DFT results

DFT (r2SCAN) run on CuPtO3 in R-3 finished: D_calc = 9.531 g cm⁻³, average nearest-neighbor distance = 1.983 Å, lattice parameter a = 5.215 Å, lattice parameter c = 13.61 Å, average distance from the Cu site to its 6 nearest neighbors = 2.137 Å
DFT (PBEsol) run on monoclinic NbSi3C4 in #8 finished: DOS within ~0.2 eV of EF = 0.351 states/eV per atom